amorphous SiO₂ surface with 4.1 OH groups per nm², band of the bend of OH bonded to Si (the 2nd highest in wavenumber of 3 such; one mode per cell) at the reacting site after the step O-H* + O-MoOCl3* → (O)2MoOCl2* + HCl (earlier: MoOCl4 binds at O-H and loses Cl as HCl), supercell cross-section 1.5 nm²
functional: r²SCAN+rVV10
remark: not checked against measurements; one small patch, and a learned potential made the glass; the product may have lower forms
infrared band strength per cell for out-of-plane polarisation: 69 km/mol